DFT results

NaC6 (space group R-3m) | r2SCAN | net magnetization 0.00 μB/atom
Lu3Al(TeO6)(BO3)2 (space group No. 146) | HSE06 | net magnetization 0.00 μB/atom
CaHf3B8 (space group No. 191) | LDA | net magnetization 0.00 μB/atom
Ti4SnC3 (space group No. 194) | PBEsol | net magnetization 0.00 μB/atom
Li5Ir4F (space group No. 194) | r2SCAN+rVV10 | net magnetization 0.00 μB/atom
half-Heusler ScNiSb | r2SCAN | net magnetization 0.00 μB/atom
NaCaNi2H6 (space group No. 225) | r2SCAN | net magnetization 0.00 μB/atom
HfVF6 (space group No. 225) | PBE0 | net magnetization 0.00 μB/atom
GeMoSe4 (space group No. 164) | vdW-DF-cx | net magnetization 0.00 μB/atom
molybdic anhydride (space group No. 40) | r2SCAN+U | net magnetization 0.00 μB/atom
trifluoramine (space group No. 203) | r2SCAN+rVV10 | net magnetization 0.00 μB/atom
titanite-type CaGe2O5 (space group No. 15) | r2SCAN+rVV10 | net magnetization 0.00 μB/atom
NdZrCrB6 (space group No. 55) | r2SCAN (remark: 4f moments left out) | net magnetization 0.00 μB/atom
BiPtSe (space group P213) | r2SCAN+rVV10 | net magnetization 0.00 μB/atom
Rb2Hg2Cd4Te7 (space group P42nm) | HSE06 | net magnetization 0.00 μB/atom
calcium iodate (space group No. 4) | r2SCAN+rVV10 | net magnetization 0.00 μB/atom
YGe2 (space group No. 63) | r2SCAN | net magnetization 0.00 μB/atom
Ba4ZnGaN4 (space group C2/m) | optB86b-vdW | net magnetization 0.00 μB/atom
NiMn4N5 (space group No. 87) | r2SCAN | net magnetization 0.00 μB/atom
CsGaBi2Sb2 (space group No. 62) | r2SCAN+rVV10 | net magnetization 0.00 μB/atom
La2RuOs3 (space group No. 166) | r2SCAN+rVV10 (remark: the magnetic order is undecided) | net magnetization 0.12 μB/atom
Sc10Ti4N15 (space group No. 12) | r2SCAN | net magnetization 0.00 μB/atom
MgV2O6 (space group C2/c) | r2SCAN+U | net magnetization 0.00 μB/atom
lanthanum(III) selenite (space group No. 2) | r2SCAN | net magnetization 0.00 μB/atom